Calculated properties

When In2AlGaSe6 (P1) is calculated with r2SCAN, the electron effective mass is 0.19 m₀. We ran r2SCAN on C3Si5 (Pmm2, orthorhombic) and found that its heat of formation is 0.50 eV per atom. We ran r2SCAN on HgPbMn2Te4 (C2/m) and found that its ρ is 7.626 g/cc, its average distance from each atom to its closest neighbor is 2.949 angstrom, its length of lattice vector a is 14.72 angstrom, its cell parameter along the b axis is 4.225 angstrom, its unit-cell edge length c is 7.283 angstrom and its β (conventional cell) is 98.78 °. When Ba2SrRu3O9 (R-3m, rhombohedral) (at a pressure of 6 GPa) is calculated with LDA, the mean density of states in a window of roughly ±0.4 eV centred on E_F is 0.583 states/eV per atom. When IrNi3Cu6Al2 (P3m1, trigonal) is calculated with r2SCAN+rVV10, the average volume per atom is 11.7 Å³/atom. When Rb2CaMgSb2 (P-4m2) is calculated with PET-MAD-S 1.6 (machine-learned potential), the bulk modulus is 21 GPa. When ZrPt4Au4 (I4/mmm, tetragonal) is calculated with EAM (force field), the C44 is 33.30 GPa, the ν (Hill average) is 0.444, the v_L (polycrystal) is 3.327 km/s, the polycrystalline transverse sound velocity is 1.052 km/s and the θ_D from the mean sound velocity is 138.7 K. We ran SCAN+rVV10 on LaYO3 (R-3) (at 9 GPa) and found that its calculated minimum direct energy gap is 4.867 eV. We ran r2SCAN on NbAg2 (Immm) (on the lattice of NbPt2) and found that its average distance from each atom to its closest neighbor is 2.801 angstrom and its ⟨d_NN⟩ (Ag site, 12-fold coordination) is 2.817 angstrom. When Ni3Sb (P63/mmc, hexagonal) is calculated with PBEsol, the mean density of states in a window of roughly ±0.2 eV centred on E_F is 0.777 states/eV per atom. We ran LDA on ScSiTe3 (P-31m) and found that its Hill-averaged shear modulus G_H is 18.77 GPa, its Young's modulus E in the Hill approximation is 46.42 GPa, its C11 is 84.66 GPa, its C12 is 20.14 GPa and its C13 is 12.77 GPa. When Ga5Al2P3Sb4 (R3m) is calculated with PBEsol, the average volume per atom is 24.9 Å³/atom. We ran PBEsol on Ti2FeAuCo2Al2 (P-4m2, tetragonal) (remark: not the ground state) and found that its polycrystalline transverse sound velocity is 3.005 km/s and its θ_D from the mean sound velocity is 426.0 K. When Cu2MnSiS3Se (Cm, monoclinic) (at the lattice parameters of Cu2CdSiS3Se) is calculated with r2SCAN, the Hill-averaged shear modulus G_H is 29.96 GPa, the Young's modulus E in the Hill approximation is 77.94 GPa, the maximum atom-resolved spin moment is 4.386 μB, the ν (Hill average) is 0.300, the v_L (polycrystal) is 5.110 km/s and the polycrystalline transverse sound velocity is 2.729 km/s. When NbTiIr6 (P-6m2, hexagonal) is calculated with PET-OMAD-S (machine-learned potential), the C44 is 147.1 GPa, the ν (Hill average) is 0.278, the v_L (polycrystal) is 5.377 km/s, the polycrystalline transverse sound velocity is 2.981 km/s and the θ_D from the mean sound velocity is 406.8 K. We ran MACE-MPA-0 (machine-learned potential) on Fe2PtNi9 (P4/mmm, tetragonal) and found that its bulk modulus is 212 GPa. When Ta2W7 (P-3m1, trigonal) is calculated with LDA, the mean density of states in a window of roughly ±0.2 eV centred on E_F is 0.360 states/eV per atom. We ran PBEsol on Mo4Rh8Co3Ni (Cm, monoclinic) ((010) in-plane biaxial strain of +2%) and found that its average volume per atom is 13.4 Å³/atom. We ran r2SCAN+SOC on TiFe2Cd (P4/mmm, tetragonal) (remark: doubtful) and found that its calculated energy gap is 0.00 eV. When C3H5N3O4 (Cc, monoclinic) (at a pressure of 1.5 GPa) is calculated with DD-r2SCANH, the calculated minimum direct energy gap is 7.082 eV. When HfTa (Pm-3m, cubic) ((001) in-plane biaxial strain of -0.75%) is calculated with LDA (VWN), the mean density of states in a window of roughly ±0.2 eV centred on E_F is 1.804 states/eV per atom and the average v_F is 4.425 10⁵ m/s. We ran MS-PBEl on In4SbSe3 (I4/mmm) (-1% biaxial strain in the (001) plane) and found that its mean density of states in a window of roughly ±0.2 eV centred on E_F is 0.366 states/eV per atom. When ordered Ba2.5Sr0.5Ti2O7 (Amm2, orthorhombic) (+1% uniaxial strain parallel to [001]) is calculated with WC, the calculated energy gap is 1.84 eV. When Pt6AgAu (P4/mmm) (+1.5% biaxial strain in the (001) plane) is calculated with TPSS, the mean density of states in a window of roughly ±0.2 eV centred on E_F is 0.919 states/eV per atom.